formula	space group	theory	Debye temperature from elastic constants [K]
ordered CuIn0.5Al0.5Te2	No. 82	DFT (PBEsol)	219.1